Simulation summary

Compound	Symmetry	Case	expt.	Theory	Result
rhombohedral AuCaOF	R3m, #160	-	-	r2SCAN meta-GGA	density 6.53 g/cm³; energy above competing phases 260 meV/atom; cohesive energy 4.53 eV/atom
tetragonal BiV2	I4/mmm, #139	-	-	r2SCAN+rVV10	density 8.95 g/cm³; cohesive energy 4.19 eV/atom; states at Fermi level 0.395 per eV per atom
cubic RuGa2O7	Pa-3, #205	-	-	r2SCAN+rVV10	density 4.42 g/cm³; energy above competing phases 419 meV/atom; cohesive energy 4.31 eV/atom
hexagonal Fe3CuO5	P-62m, #189	-	-	r2SCAN+U	density 3.02 g/cm³; energy above competing phases 326 meV/atom
TlCuSiTe3	P2221	-	-	r2SCAN+rVV10	density 6.54 g/cm³; energy above competing phases 45 meV/atom; cohesive energy 3.28 eV/atom
monoclinic Re2Cr2LiF15	C2/c, #15	-	-	r2SCAN+U	density 5.14 g/cm³; energy above competing phases 32 meV/atom
tetragonal Al2RhFe	P4/mmm, #123	-	-	revTPSS	density 7.14 g/cm³; states at Fermi level 0.67 per eV per atom
orthorhombic CdCaK2Sb2	Pmc21, #26	-	-	r2SCAN+rVV10	density 4.19 g/cm³; energy above competing phases 36 meV/atom; cohesive energy 2.58 eV/atom
hexagonal Ge2MoN4	P63/mmc, #194	-	-	r2SCAN meta-GGA	density 6.14 g/cm³; energy above competing phases -40 meV/atom; cohesive energy 4.99 eV/atom
monoclinic Ag6Na6ClF23	Cm, #8	-	-	r2SCAN meta-GGA	density 4.26 g/cm³; energy above competing phases 17 meV/atom; cohesive energy 3.08 eV/atom
Mg3Mn2Al3	P4/mmm	-	-	r2SCAN meta-GGA	density 3.22 g/cm³; energy above competing phases 59 meV/atom; cohesive energy 2.92 eV/atom; states at Fermi level 0.38 per eV per atom
monoclinic Fe3Nb5	C2/m, #12	-	-	r2SCAN meta-GGA	density 8.27 g/cm³; energy above competing phases 161 meV/atom; cohesive energy 5.63 eV/atom; states at Fermi level 0.96 per eV per atom
tetragonal TiInMn2Te5	P4/mmm, #123	-	-	r2SCAN+rVV10	density 6.07 g/cm³; energy above competing phases 323 meV/atom; cohesive energy 3.30 eV/atom; states at Fermi level 0.45 per eV per atom
triclinic AuNiNO5	P-1, #2	-	-	r2SCAN+rVV10	density 5.93 g/cm³; energy above competing phases 69 meV/atom; cohesive energy 3.94 eV/atom; states at Fermi level 0.11 per eV per atom
rhombohedral CrCu4Se5	R3m, #160	-	-	r2SCAN+rVV10	density 6.10 g/cm³; energy above competing phases 35 meV/atom; cohesive energy 3.71 eV/atom; states at Fermi level 0.54 per eV per atom
monoclinic Rh2OS2	C2/c, #15	-	-	r2SCAN+rVV10	density 6.76 g/cm³; energy above competing phases 69 meV/atom; cohesive energy 4.82 eV/atom
rhombohedral Mg5Si	R-3m, #166	-	-	r2SCAN meta-GGA	density 1.97 g/cm³; energy above competing phases 200 meV/atom; cohesive energy 2.11 eV/atom; states at Fermi level 0.36 per eV per atom
CrP2O7	P21	-	-	r2SCAN+U	density 3.04 g/cm³; energy above competing phases 24 meV/atom
Mn2CoSi3	P3	-	-	r2SCAN meta-GGA	density 6.17 g/cm³; energy above competing phases 40 meV/atom; states at Fermi level 0.29 per eV per atom
triclinic V2Ni3O6	P-1, #2	-	-	r2SCAN+U	density 5.68 g/cm³; energy above competing phases 68 meV/atom
CaLaCuMnO6	Pc	-	-	r2SCAN+rVV10	density 5.98 g/cm³; energy above competing phases 31 meV/atom; cohesive energy 5.60 eV/atom
Cu2Te	P21/c	-	Cu2Te (hexagonal, P6/mmm): density = 7.41 g/cm³ (calculated density); Cu2Te (phase not stated): cohesive energy = 3.18 eV per atom (heats of formation)	r2SCAN+rVV10	density 7.48 g/cm³; cohesive energy 3.64 eV/atom; states at Fermi level 0.146 per eV per atom
Y2ScBi2Te	P63/mmc	-	-	r2SCAN meta-GGA	density 7.19 g/cm³; energy above competing phases 26 meV/atom; cohesive energy 4.37 eV/atom; states at Fermi level 0.38 per eV per atom
triclinic AuF3	P-1, #2	spin-restricted	AuF3 (hexagonal, P6122): density = 6.75 g/cm³ (298 K)	r2SCAN+rVV10	density 7.72 g/cm³; cohesive energy 2.78 eV/atom